Compound & Space group & Case & Method & Remark & Result \\
\hline
monoclinic zirconium(IV) oxide & - & zirconium-site tungsten (W_Zr), charge 0, spin 1, about C1 symmetry, nucleus: O with 3 Zr at 2.17 to 2.28 Å and 1 W at 2.20 Å, 2.2 Å from the atom with the most spin & r2SCAN on HSE06 geometries & in a test radical the isotropic part was over 25% off the all-electron value & ¹⁷O isotropic hyperfine coupling constant -1.69 MHz; A_dip(¹⁷O) (A∥ = A_iso + 2A_dip) 1.59 MHz \\
Si vacancy with added 2 H near the interface of SiO2 on the polar faces of 4H-SiC & - & interface 1 (SiO₂ on the silicon face, (0001), of 4H-SiC), 0.7 Å into the 4H-SiC & r²SCAN & one site in one model; includes a wider rearrangement of the stack; its rebonding leaves an atom further out short of a bond; a broken-symmetry spin state; not checked against measurements & total binding energy with respect to 2 isolated H atoms (positive = stable), with the charge state held at -1 8.24 eV \\
hydroxylated α-Al₂O₃(0001) slab carrying 15.3 bridging OH groups per square nanometre & - & reaction O-H* + Zr(OMe)4 → O-Zr(OMe)3* + MeOH (first ligand exchange), slab area 1.37 nm² per cell & HSE06-D3(BJ)//r2SCAN+rVV10 & - & calculated E_LUMO − E_HOMO of the thin slab before the step (surface states counted) 5.65 eV; position of the slab's highest filled level on the vacuum scale prior to the reaction step -6.32 eV; pre-reaction slab LUMO (vs. vacuum) -0.67 eV; calculated E_gap (thin slab, incl. surface states, TS) 5.59 eV; calculated energy gap of the reacted thin slab including surface states once any gaseous product has left 5.82 eV; highest occupied level of the slab relative to the vacuum level after the reaction and removal of any gaseous product -6.76 eV \\
amorphous In-Zn oxide (In:Zn = 1:2) & - & O atom (neighbours Zn at 1.93 Å (which has 3 O), Zn at 2.01 Å (4 O), In at 2.18 Å (6 O), In at 2.20 Å (5 O); 2.59 Å from the defect) at an O vacancy (charge +2; the missing O was bonded to 3 In and 1 Zn; nearest metals In at 2.2 Å, Zn at 2.2 Å, In at 2.5 Å, In at 2.5 Å and Zn at 3.2 Å) & r2SCAN with a full core hole & such values missed their lab check; a learned potential made the glass; includes a lasting rearrangement of the glass & oxygen K-edge absorption threshold shift ΔE relative to the same atom in the absence of the defect -0.37 eV; centre-of-gravity shift of the O K-edge absorption spectrum with respect to the same atom in the defect-free cell -0.07 eV \\
an In dangling bond (backed by two P and one O) with Si in place of the In near the interface of Al2O3 on In-terminated InP(001) & - & 0.3 Å into the InP from interface 2, the lower cation-terminated (001) face of InP against Al2O3 & HSE & one site in one model; the defect moves or rebonds away from this site; this method missed its lab check & Fermi-contact term A_iso for Si-29, atom of highest spin density, q = +1 -976.1 MHz \\
AlH3(N(CH3)3) adsorbed on Al/Sc-terminated Al3Sc(111) precovered with 2.5 Me-amd per nm² & - & 2.03 nm² cell, Me-amd: N,N'-dimethylacetamidinate & rev-vdW-DF2 & this method missed its lab check on clean surfaces; the layer rearranges into a higher form than its reference, and a lower one may exist; it may split as it lands; an adsorbed state may be short-lived; the clean surface's cell may differ in width & change in adsorption energy relative to the clean surface (positive = weaker binding) 0.41 eV \\
3R-MoS2 & R3m & Rh on Mo's site & G0W0@r2SCAN + r2SCAN+rVV10 relaxation energies & less sure for a partly filled d or f shell; not converged with the cell's size; not checked against measurements & (+1/0) level relative to the valence band maximum 0.25 eV \\
interstitial-type In defect near the boundary of non-crystalline HfO₂ on non-crystalline In₃GaZn₂O₈ & - & 0.7 Å into the amorphous In3GaZn2O8 from interface 1, bonded to 5 O at charge +3, bonded to 1 Hf + 3 O + 1 Zn at charge +1, Fermi level at the VBM of amorphous In3GaZn2O8, against tetragonal In & r²SCAN & one site in one model; not checked against measurements & E_form(q = +3) -3.23 eV; E_form(q = +2) -1.36 eV; E_form(q = +1) -0.34 eV \\
amorphous indium-zinc oxide (1:5 In:Zn) & - & In atom (bonded to 5 O; to 6 O without the defect; 2.58 Å from the defect) at an O vacancy (charge 0; the missing O was bonded to 1 In and 3 Zn; nearest metals Zn at 1.6 Å, Zn at 2.1 Å, Zn at 2.3 Å, In at 2.6 Å and Zn at 3.3 Å) & HSE06 on r2SCAN geometries & such values missed their lab check, which had only other elements; a learned potential made the glass & ¹¹⁵In nuclear quadrupole coupling constant (C_Q) 266 MHz \\
the aqueous oxidation of the Si-Si bond of SiH2(SiH3)-SiH3 (a cluster model of silicon) by H2O2 with NH3 & - & 3 further explicit waters, etchant at 1 mol/L, its parts already together, an alternative to the lowest path found, multistep oxidation & LC-ωPBE-D3(BJ)/SMD//B3LYP-D4 & this method missed its lab check; rough, as a constrained structure stands in for a saddle & Gibbs energy of activation at 25 °C taken as the largest increase from the reactants or any preceding minimum 117.4 kJ/mol \\
α-quartz silicon(IV) oxide & No. 154 & lithium-aluminum pair (Liᵢ–Al_Si), charge +1, spin 1/2, about C1 symmetry, nucleus: Si with 4 O at 1.59 to 1.69 Å, 1.69 Å from the atom with the most spin & PBEsol on HSE06 geometries & HSE06, which gave the structure, may spread the hole too far; the isotropic part lacks core polarization & ²⁹Si a_iso 21.2 MHz; silicon-29 dipolar hyperfine coupling constant (A∥ − A_iso)/2 0.17 MHz \\
hydroxylated hexagonal La2O3(0001), with 10.0 OH per nm² & - & surface O atom (bonded to 2 La, and to Al of the adsorbate; 0.1 Å below the adsorbate-free surface's top heavy atom; one of 2 alike) beside the adsorbed product of the step O-H* + O-AlMeCl* → (O)2AlCl* + CH4 (earlier: AlMe2Cl monomer binds at O-H and loses Me as CH4), coverage 0.83 per nm² & HSE06 ΔSCF on r2SCAN+rVV10 geometries & its lab check passed, but had no case like this; one of several forms of this termination; the surface is metastable, as it has a lower form; the substrate's O line converged slowly; the product may have lower forms; a little less sure, as it converged slowly & O 1s chemical shift referenced to the substrate's own O 1s line 0.43 eV \\
zinc-blende ZnS & F-43m & interstitial Mn & r2SCAN with HSE06 band edges & a lower state may be missing; such peaks were too low in GaN & luminescence band maximum for radiative capture of a hole by the defect with charge +1 1.16 eV \\
LiRh₃ & No. 44 & - & r2SCAN + Boltzmann transport & this method missed its lab check & λ_a at 295 K, electron mean free path from (ρλ)_a/ρ_ph,a 6.22 nm; b-axis electron mean free path at 295 K, ρλ/ρ_ph 5.33 nm; phonon-limited electron mean free path at 295 K along the c axis, calculated as ρλ divided by the phonon-limited resistivity 5.72 nm; current-weighted average electronic mean free path in the a direction at 295 K 6.96 nm; electron mean free path along [010], weighted by contribution to the current, at 295 K 5.97 nm; λ_e along c (current-weighted, T = 295 K) 6.33 nm \\
S in fcc Rh: grain-boundary diffusion, Σ9 (221)[11̄0] symmetric tilt & - & - & RPBE & the same calculation in r2SCAN missed its lab check; may depend on the cell's width & diffusion barrier of the S interstitial or interstitialcy along [114̄] 2.83 eV \\
reaction Al(CH₃)₃* → Al(CH₃)₂* + CH₃* on Al/Co-terminated CoAl(110) precovered with 6.6 CO per nm² & - & cell cross-section 0.91 nm^2 & optB88-vdW//rev-vdW-DF2 & the same calculation in rev-vdW-DF2 missed its lab check on clean surfaces' barriers; an adsorbed state may be short-lived; the layer rearranges into a higher form than its reference, and a lower one may exist; no saddle, as the path falls straight to the products; DFT didn't follow the whole path & barrier along the proposed path, relative to the adsorbed reactant 0.07 eV \\